DFT results

1. tetragonal Au15AgIn4 [P4/mmm, tetragonal], neutral antisite gold on the indium sublattice (Au_{In}) (site 1 of 2), 40 atoms per supercell, pure elements as reference: DFT (PBEsol) ΔEf 0.41 eV